In₂Ga₃As₂Bi₃ (Imm2), +1.5% (001) biaxial strain | SOGGA | density of states N(E) averaged over approximately EF ± 0.2 eV 0.115 states/eV per atom
MnNi₅Al (P4/mmm) | PBEsol (remark: not the ground state) | vt (polycrystal) 2.897 km s⁻¹ | θD from the mean sound velocity 425.3 K